First-principles data

r2SCAN+rVV10//rev-vdW-DF2 predicts that the reaction CH* → C* + H* on Al-terminated γ-TiAl(110) (remark: the same calculation in rev-vdW-DF2 missed its lab check; the slab's lower magnetic state isn't used) has an E_a from the adsorbed reactant of 1.23 eV.
r2SCAN ΔSCF on r2SCAN+rVV10 geometries predicts that a surface O atom (bonded to 2 H and Zn; donating 2 H bonds to O; 0.6 Å above the adsorbate-free surface's top heavy atom) beside reacted SiMe3Cl (split into C3H9Si (on O) and Cl (on Zn)) on hydroxylated wurtzite ZnO(0001) (5.6 bridging OH/nm²) (coverage 0.92 per nm²) (remark: its lab check passed, but had no case like this; the slab has an unscreened polarization field; other products may be lower) has a screening component of the substrate-referenced oxygen 1s binding-energy shift of 1.69 eV.
r2SCAN+rVV10 gives adsorption structure of HF on bare, non-hydroxylated β-Ga2O3(010) (coverage 0.73 per nm², reacted: split into F (on Ga) and H (on O), 1 F-H bond opened) (remark: not checked against measurements; the surface is metastable, as it has a lower form) an E_ads for reactive adsorption from the gas phase (negative if exothermic) of -2.62 eV.
HSE06 on r2SCAN geometries predicts that As1 Ga1 in F-43m, no. 216 (in tension along [100], other stresses relaxed) (remark: the same calculation in r2SCAN missed its lab check; a rough estimate, from a coarse k-mesh) has an ideal tensile strength estimated at the r2SCAN peak strain of 23.0 GPa.
harmonic transition-state theory on RPBE//rev-vdW-DF2 predicts that the reaction Ni(acac)2* → Ni(CH3C(O)CHC(CH2)O)(acac)* + H* on Ni/Si-terminated NiSi(111) precovered with 2.6 Si per nm² (1.54 nm² cell, acac: acetylacetonate) (remark: may be too fast, as any rise to the separated fragments isn't counted) has a log₁₀ of the surface reaction probability per collision from the gas phase at 300 °C of -23.8.
CCSD(T)//ωB97X-D3(BJ) predicts that the gas-phase dissociative electron attachment e⁻ + styrene → C8H7 (SMILES [CH]=Cc1ccccc1) + H⁻ (remark: not checked against measurements) has a thermochemical reaction threshold ΔE(0 K) of 4.00 eV.
transition-state theory on rev-vdW-DF2//r2SCAN+rVV10 predicts that the reaction [I]* + Ru(EtCp)2 → EtCp* + [I]Ru(EtCp) (Ru(EtCp)2 = bis(ethylcyclopentadienyl)ruthenium) at a full inhibitor layer of iodoethane (bound by EtI → C2H5* + I*; 2.7 per nm²), less one molecule per cell, on bare Cu(111) (1.48 nm² cell, gas at 10 Pa) (remark: not checked against measurements; an unconfirmed saddle; with estimated vibrations) has a lg(k/s⁻¹) for the reaction starting from the adsorbed state, 250 °C of -5.1.
r2SCAN+rVV10 gives the reaction Si-H + HBr → Si-Br + H2 of one molecule with one Si-H bond in hydrogenated amorphous silicon nitride (a-SiN:H, 20 at.% H, Si44N62H26 supercell) (at one 1.48 Å bond picked for a low transition state, with the attacked Si bonded to H at 1.48, N at 1.72, N at 1.73 and N at 1.75 Å, and the leaving H to 1 Si) (remark: this method missed its lab check on reaction energies; the glass is a bond-switching model) an energy change on reaction (starting from the free gas and the empty glass, by-product lost to the gas phase, negative if energetically favoured) of -0.83 eV.
LC-ωPBE-D3(BJ)/SMD//B3LYP-D4 gives the aqueous reaction Si(NH2)3(OSiH3) + H2O → Si(OH)(NH2)3 + SiH3(OH) (undissociated molecules at 1 mol/L in pure water, no explicit solvent) (remark: checked against only a few measurements) a Δ_rG(25 °C) of 8.8 kJ/mol.
scalar-relativistic r2SCAN predicts that the isolated neutral C–Rb diatomic system (lowest electronic state found, positive if the Rb end is positive) has a dipole moment at R = 0.9 Å of 2.46 D, a dipole moment at R = 1 Å of 3.34 D, a dipole moment at R = 1.1 Å of 4.15 D, a dipole moment at R = 1.2 Å of 4.81 D, a dipole moment at R = 1.3 Å of 5.27 D and a dipole moment at R = 1.4 Å of 5.57 D.
r2SCAN-D4//ωB97X-D3(BJ) gives the gas-phase reaction MoO2Br2 + SiH3OH → MoO(OSiH3)(OH)Br2 (second reactant: a molecular model of a lone silanol, in its smallest model; surface modeled: silica) (remark: not checked against measurements) a ΔH‡ (298 K, singlet path, vs. separated reactants) of 47.6 kJ/mol.
transition-state theory on RPBE with r2SCAN+rVV10's prefactor predicts that a single Cu adatom on one layer of pseudomorphic W on Ru(0001) (remark: not checked against measurements; the added element's arrangement is assumed; only a scale, as the barrier is under 3 kT) has a hopping rate per path in the easiest direction at 100 °C of 1.1e+11 s⁻¹, a hopping rate per path in the easiest direction at 250 °C of 2.5e+11 s⁻¹ and a hopping rate per path in the easiest direction at 400 °C of 3.9e+11 s⁻¹.